Computed values

LAK on r2SCAN geometries run on low-density amorphous structure of InGaZnO₄ at 5.53 grams per cubic centimetre, O atom (neighbours Ga at 1.87 Å (which has 4 O), Zn at 2.02 Å (4 O), In at 2.24 Å (6 O), In at 2.50 Å (5 O); 3.08 Å from the defect) at interstitial H (charge -1; as H on metal; nearest metals Zn at 1.8 Å, In at 1.9 Å, Ga at 2.6 Å, Zn at 2.7 Å and Ga at 3.4 Å) (remark: such values missed their lab check; a learned potential made the glass; usually not the lowest form at this charge) finished: quadrupole coupling C_Q of ¹⁷O = 3.07 MHz, field-gradient asymmetry η = 0.20
PBEsol on r2SCAN geometries run on orthorhombic MoN (#62), W hopping between interstitial positions, setting with b shortest and a longest (remark: not checked against measurements; the perfect host can distort, which makes this less sure) finished: migration barrier (along [010]) = 2.56 eV, migration barrier (in all three dimensions) = 2.71 eV, solution energy at the highest saddle (against bulk W) = 11.41 eV, energy of the true interstitial above the lowest form, where it takes a host atom's site = 0.33 eV, migration barrier as a true interstitial, never resting on a host atom's site = 2.67 eV
optB88-vdW//rev-vdW-DF2 run on CCCHCHCHO + O → CCCHCCHO + OH reaction with all species adsorbed on Cu(111) (remark: not checked against measurements) finished: reaction energy (each species adsorbed separately) = -0.13 eV
r2SCAN+SOC run on hexagonal Ni₁₂Lu₂P₇ (#174), DFT-r2SCAN optimised crystal structure finished: ballistic conductance per area (across the (0001) plane) = 0.415 ×10¹⁵ S/m², ballistic conductance per area (across the (10-10) plane) = 0.162 ×10¹⁵ S/m², ballistic conductance per area (across the (11-20) plane) = 0.163 ×10¹⁵ S/m², ballistic conductance per area (across the (10-11) plane) = 0.383 ×10¹⁵ S/m²
a collision-limit estimate on ωB97M(2)//PBE0-D3(BJ) run on gas-phase reaction SeCl(NCO) → SeCl + NCO (remark: not checked against measurements) finished: log10 of an upper bound on the high-pressure rate constant in s⁻¹ (200 °C) = -10.6, log10 of an upper bound on the high-pressure rate constant in s⁻¹ (300 °C) = -5.8, log10 of an upper bound on the high-pressure rate constant in s⁻¹ (400 °C) = -2.4
RPA+rSE@PBEsol//r2SCAN+rVV10 run on H₂O/a-HfO₂ with 6.7 surface OH groups per nm², intact molecule, surface coverage 0.84 nm^-2 (remark: not checked against measurements; one small patch, and a learned potential made the glass) finished: adsorption energy (negative if bound) = -0.93 eV
harmonic transition-state theory on rev-vdW-DF2 run on the reaction ring-C5* → CCCCC* on Mo(110), ring-C5: a ring of bare carbon atoms (remark: this method missed its lab check on barriers) finished: log10 of the forward rate constant in s⁻¹ (200 °C) = 9.5, log10 of the forward rate constant in s⁻¹ (300 °C) = 10.2, log10 of the forward rate constant in s⁻¹ (400 °C) = 10.6, log10 of the backward rate constant in s⁻¹ (300 °C) = -1.3
HSE06 run on threefold-coordinated C atom with one dangling bond and three Si neighbours, near the interface between Al₂O₃ and 4H-SiC(0001), C-face (0001̄) 4H-SiC under study at interface 2 with Al₂O₃, defect depth 1.0 Å in the 4H-SiC (remark: one site in one model) finished: net spin moment (charge state -1) = 0.00 μB, length of the C atom's shortest bond, to Si (charge state -1) = 1.801 Å, intrinsic atomic orbital (IAO) charge of the C atom (charge state -1) = -1.16 e
transition-state theory on optB88-vdW//r2SCAN+rVV10 run on pristine (100) surface of TiN, reaction Ru(EtCp)(dmpd) → Ru(dmpd)* + EtCp* (Ru(EtCp)(dmpd) = (2,4-dimethylpentadienyl)(ethylcyclopentadienyl)ruthenium) at a full inhibitor layer of pyridine (bound by pyridine → C5H4N* + ½ H2; 4.5 per nm²), 1.78 nm² supercell, gas pressure 10 Pa (remark: not checked against measurements; from a constrained structure, not a true saddle; with estimated vibrations) finished: log10 of the rate constant of the reaction from the adsorbed state in s⁻¹ (250 °C) = -60.5
transition-state theory on ωB97M-V//r2SCAN+rVV10 run on hydrogen-passivated germanium (111) surface, reaction Si2H6(g) + H* → SiH3* + SiH4(g) (exchange with a surface group; the molecule's Si atom gives one of its own H atoms to the leaving group, and takes the surface's) at a surface Ge atom, lateral cell area of 1.25 nm² (remark: not checked against measurements; a higher saddle may lie on the way) finished: log10 of the rate of crossing the barrier in s⁻¹ (from the gas at 1 Torr, per free site, 300 °C) = -10.1, log10 of the rate of crossing the barrier in s⁻¹ (from the gas at 1 Torr, per free site, 400 °C) = -8.2, log10 of the rate of crossing the barrier in s⁻¹ (from the gas at 1 Torr, per free site, 500 °C) = -6.7, log10 of the rate constant of crossing the barrier in s⁻¹ (from the adsorbed state, 300 °C) = -2.4, log10 of the rate constant of crossing the barrier in s⁻¹ (from the adsorbed state, 400 °C) = -0.3, log10 of the rate constant of crossing the barrier in s⁻¹ (from the adsorbed state, 500 °C) = 1.3
CCSD(T)//ωB97X-D3(BJ) run on gas-phase dissociative electron attachment e⁻ + AsMe3 → AsMe2 + CH3⁻ (remark: not checked against measurements) finished: thermochemical threshold energy at 0 K = 2.69 eV
RPBE//rev-vdW-DF2 run on Ni(iPr-amd)2 adsorbed on Ni/Si-terminated NiSi(111) precovered with 2.6 H per nm², 1.54 nm² cell, iPr-amd: N,N'-diisopropylacetamidinate (remark: the same calculation in rev-vdW-DF2 missed its lab check on clean surfaces; the surface itself rearranges; the layer rearranges into a higher form than its reference, and a lower one may exist) finished: adsorption energy (negative if bound) = 0.70 eV
DD-PBE0 run on N_O defect in a-In-Ga-O (In/Ga = 1/2), at an O position whose bonds measured 1.94 and 1.97 Å to Ga and 2.19 Å to In before the defect was introduced (remark: a learned potential made the glass; not checked against measurements, and a related check on crystals missed; one site in one model) finished: transition level below conduction band (+1/-1) = 1.41 eV, transition level above valence band (+1/-1) = 2.58 eV
CCSD(T)//PBE0-D3(BJ) run on the gas-phase reaction PCl2(NHtBu) → PCl2 + NHtBu (remark: not checked against measurements) finished: bond dissociation enthalpy at 298 K = 321.3 kJ/mol
HSE06 run on alpha-quartz SiO₂, Al-for-Si substitution adjacent to a N-for-O substitution (Al_Si–N_O), charge +1, spin 1/2, about C1 symmetry, nucleus: O with 2 Si at 1.59 to 1.63 Å, 2.73 Å from the atom with the most spin finished: principal ¹⁷O hyperfine value (smallest in size) = -1.45 MHz, principal ¹⁷O hyperfine value (middle in size) = -1.53 MHz, principal ¹⁷O hyperfine value (largest in size) = -13.1 MHz, core-polarization part of the isotropic ¹⁷O hyperfine coupling = 2.89 MHz
rev-vdW-DF2 run on single tungsten solute atom on a substitutional site 2.2 Å below the (111) surface of iridium (remark: this method missed its lab check on pure metals) finished: substitution energy (W taken from solid W, Ir returned to solid Ir) = -1.76 eV, segregation energy (from the like site 4.4 Å deep, negative if this site is favored) = -0.48 eV